## monoclinic In3GaTeS3 [Pm, No. 6]
DFT (PBEsol) results
volume: 24.4 Å³ per atom

## orthorhombic Pt2PdAl [Fmmm, No. 69]
DFT (PBEsol) results
volume: 14.4 Å³ per atom

## tetragonal LaLuV2O8 [I-4m2, No. 119]
HISS results
volume: 13.8 Å³ per atom

## Ag2BrCl3 [Pm]
rVV10 results
volume: 25.3 Å³ per atom